First-principles data

PBEsol run on YRbOTe (Pmm2), (001)-plane biaxial strain: -0.75% finished: volume per atom = 32.5 Å^3/atom